zinc-blende GaAs (F-43m), B on Ga's site, neutral | DFT (PBEsol) | diagonal element of the isotropic on-site force-constant matrix of B: 9.7 eV/Å²
zincblende GeSi, Si-site B (B_{Si}), ordered approximant, net defect charge -1 e | hybrid DFT (HSE06) | diagonal element of the isotropic on-site force-constant matrix of B: 12.3 eV/Å²
zinc-blende InAs (F-43m), B on As's site, charge -2 | DFT (r2SCAN) (remark: the host's gap nearly or wholly closes in this functional) | diagonal element of the isotropic on-site force-constant matrix of B: 11.2 eV/Å²
MgO (Fm-3m, No. 225), B interstitial (B_{i}), in the q = +3 charge state | DFT (PBEsol) | diagonal element of the isotropic on-site force-constant matrix of B: 30.6 eV/Å²
3C-SiC (F-43m, No. 216), Si-site B (B_{Si}), in the q = -1 charge state | hybrid DFT (HSE06) | diagonal element of the isotropic on-site force-constant matrix of B: 16.8 eV/Å²
beta-Si3N4 (P63/m), B on Si's site, charge -1 | hybrid DFT (HSE06) | minimum principal value of the onsite force-constant tensor Φii of the boron atom: 20.0 eV/Å² | on-site IFC of B (intermediate axis): 21.5 eV/Å² | on-site force constant of B along the stiffest direction: 22.3 eV/Å²
α-Ge, B interstitial (B_{i}), in the q = +1 charge state | DFT (r2SCAN) | minimum principal value of the onsite force-constant tensor Φii of the boron atom: 4.5 eV/Å² | on-site IFC of B (intermediate axis): 4.5 eV/Å² | on-site force constant of B along the stiffest direction: 14.6 eV/Å²